Calculated properties

Compound & System & Theory & Remark & Result \\
\hline
otherwise clean silicon (001)-(2×1) surface & reaction SiH2Cl* → SiHCl* + H* (decomposition of an adsorbed fragment; the group's H moves to a surface Si atom that is three or more bonds from its site, and its Si atom bonds to a surface Si atom that is two bonds from its site) at the two atoms of one dimer (Si-SiH2Cl and Ge-Cl), 2.36 nm² cell & transition-state theory on r2SCAN+rVV10 & this method missed its lab check on barriers; a bare dimer is flat rather than buckled in some state; a spin crossing wasn't calculated; its electronic state is in doubt; may be too high, as neighbouring dimers tilt alike at a saddle; the reference surface relaxed to a lower form & log k (base 10, s⁻¹), 400 °C 6.3 \\
β-Si$_{3}$N$_{4}$(0001) functionalized with 6.0 NH$_{2}$ and 6.0 NH per square nanometer & reaction N-Ta(NMe2)4* + N2H4 → N-Ta(NMe2)3(NHNH2)* + HNMe2 (co-reactant's ligand exchange; following N-H* + Ta(NMe2)5 → N-Ta(NMe2)4* + HNMe2; the grafted Ta is bonded to one NH of the surface), 1.50 nm² cell & transition-state theory on HSE06-D3(BJ)//r2SCAN+rVV10 with a ωB97M-V cluster correction & r2SCAN+rVV10 missed its lab check on barriers; a higher saddle may lie on the way & log10 surface reaction rate constant (s⁻¹, from the adsorbed state, 100 °C) -4.7; log10 surface reaction rate constant (s⁻¹, from the adsorbed state, 200 °C) -1.1; log10 surface reaction rate constant (s⁻¹, from the adsorbed state, 300 °C) 1.3; log10 surface reaction rate constant (s⁻¹, from the adsorbed state, 400 °C) 3.0 \\
amorphous SiO2 with 4.1 F per nm² & etch step (*O)SiF3 + *Si-F → *O-*Si + SiF4(g) (SiF4 leaving, with a neighbour's F; once the site has reacted with 2 HF), at the Si that starts bonded to F at 1.56, F at 1.57, F at 1.57 and O at 1.60 Å, whose 1.60 Å bond breaks, 1.45 nm² cell & transition-state theory on HSE06-D3(BJ)//r2SCAN+rVV10 with a CCSD(T) cluster correction & r2SCAN+rVV10 missed its lab check on barriers; one patch of a glass that a learned potential made; one site of one small amorphous model; the surface is metastable, as it has a lower form & log10 of the first-order rate constant (s⁻¹) for crossing the reaction barrier at 25 °C -49.3; log10 of the first-order rate constant (s⁻¹) for crossing the reaction barrier at 250 °C -23.3; log10 of the first-order rate constant (s⁻¹) for crossing the reaction barrier at 600 °C -9.5 \\
otherwise clean germanium (001)-(2×1) surface & reaction F* + H* → HF(g) (recombinative desorption) at neighbouring atoms of two dimers in one row (Ge-F and Sn-H), 2.56 nm² cell & transition-state theory on rev-vdW-DF2//r2SCAN+rVV10 & r2SCAN+rVV10 missed its lab check on barriers & log k (base 10, s⁻¹), 300 °C 3.4; log k (base 10, s⁻¹), 400 °C 4.8; log k (base 10, s⁻¹), 500 °C 5.8 \\
clean monoclinic HfO$_{2}$ (-111) surface & reaction BCl3 → BCl2* + Cl* (dissociative adsorption), 1.31 nm² cell & transition-state theory on HSE06-D3(BJ)//r2SCAN+rVV10 & r2SCAN+rVV10 missed its lab check on barriers & log10 surface reaction rate constant (s⁻¹, from the adsorbed state, 100 °C) 9.9; log10 surface reaction rate constant (s⁻¹, from the adsorbed state, 200 °C) 10.5; log10 surface reaction rate constant (s⁻¹, from the adsorbed state, 300 °C) 11.0; log10 surface reaction rate constant (s⁻¹, from the adsorbed state, 400 °C) 11.3 \\
H/Si(100)-(2×1) with one H at each end of every dimer & reaction Si-H* + SiH2Me2 → Si-SiHMe2* + H2 (ligand exchange on a hydrogen-ended surface), 1.18 nm² cell & transition-state theory on r2SCAN+rVV10 & not checked against measurements & log10 surface reaction rate constant (s⁻¹, from the adsorbed state, 300 °C) -7.0; log10 surface reaction rate constant (s⁻¹, from the adsorbed state, 400 °C) -4.0 \\
otherwise clean Ge(001)-2×1, with one P atom as the first atom's partner in its dimer & reaction Cl* + H* → HCl(g) (recombinative desorption) at neighbouring atoms of two dimers in one row (Ge-Cl and Ge-H), 2.56 nm² cell & transition-state theory on rev-vdW-DF2//r2SCAN+rVV10 & r2SCAN+rVV10 missed its lab check on barriers; the products lie above the transition state & log k (base 10, s⁻¹), 300 °C 0.3; log k (base 10, s⁻¹), 400 °C 2.3; log k (base 10, s⁻¹), 500 °C 3.8 \\
Ge(100)-(2×1), with one OH and one H on each dimer, and every OH on the same side of the row & reaction O-H* + SiH(NMe2)3 → O-SiH(NMe2)2* + HNMe2 (first ligand exchange), 1.28 nm² cell & transition-state theory on r2SCAN+rVV10 & this method missed its lab check on barriers & log10 k$_{ads}$→TS (k in s⁻¹) at 100 °C 3.7; log10 k$_{ads}$→TS (k in s⁻¹) at 200 °C 5.6; log10 k$_{ads}$→TS (k in s⁻¹) at 300 °C 6.8; log10 k$_{ads}$→TS (k in s⁻¹) at 400 °C 7.6 \\
otherwise clean GaN(10-10) & reaction In(CH3)2* + H* → InCH3* + CH4(g) (elimination from an adsorbed fragment; the group's CH3 leaves with the other site's H) at two bonded surface atoms (Ga-H and N-In(CH3)2), 1.32 nm² cell & transition-state theory on HSE06-D3(BJ)//r2SCAN+rVV10 & not checked against measurements; the surface rearranged as it relaxed & log k (base 10, s⁻¹), 700 °C 0.4; log k (base 10, s⁻¹), 900 °C 2.6; log k (base 10, s⁻¹), 1100 °C 4.2 \\
RuAl(110) with 1.0 F per nm² on its terrace & etch step *Ru + *F → RuF(g) (the Ru is an adatom, and takes F from the terrace), 1.00 nm² cell & transition-state theory on r2SCAN+rVV10 & not checked against measurements; r2SCAN+rVV10's magnetism here may be an artefact; the products lie above the transition state & base-10 logarithm of the rate constant over the barrier, in s⁻¹, at 25 °C 6.8; base-10 logarithm of the rate constant over the barrier, in s⁻¹, at 250 °C 9.3; base-10 logarithm of the rate constant over the barrier, in s⁻¹, at 600 °C 10.6 \\
α-Al$_{2}$O$_{3}$(0001) bearing 15.3 bridging OH per nm² (hydroxylated) & reaction O-H* + O-Al(OiPr)2* → (O)2Al(OiPr)* + iPrOH (later ligand exchange; following O-H* + Al(OiPr)3 → O-Al(OiPr)2* + iPrOH; the grafted Al is bonded to one O and two OH of the surface), 1.37 nm² cell & transition-state theory on r2SCAN+rVV10 & this method missed its lab check on barriers; the products lie above the transition state & log10 of the first-order rate constant for barrier crossing in 1/s at 100 °C 8.8; log10 of the first-order rate constant for barrier crossing in 1/s at 200 °C 9.6; log10 of the first-order rate constant for barrier crossing in 1/s at 300 °C 10.2; log10 of the first-order rate constant for barrier crossing in 1/s at 400 °C 10.6 \\
rutile SnO$_{2}$(110), hydroxylated with 4.7 terminal OH/nm² and 4.7 bridging OH/nm² & reaction O-Sn(NMe2)3* + O3 → O-Sn(NMe2)2(NMeCH2-OOOH)* (oxidant's insertion; following O-H* + Sn(NMe2)4 → O-Sn(NMe2)3* + HNMe2; the grafted Sn is bonded to one O and one OH of the surface), 1.29 nm² cell & transition-state theory on r2SCAN+rVV10 & not checked against measurements; one determinant describes ozone poorly; sensitive to the slab's thickness; the starting surface has a lower form & log10 k$_{int}$ (k$_{int}$ in s⁻¹, from an intermediate) at 100 °C 8.3; log10 k$_{int}$ (k$_{int}$ in s⁻¹, from an intermediate) at 200 °C 9.0; log10 k$_{int}$ (k$_{int}$ in s⁻¹, from an intermediate) at 300 °C 9.4; log10 k$_{int}$ (k$_{int}$ in s⁻¹, from an intermediate) at 400 °C 9.7 \\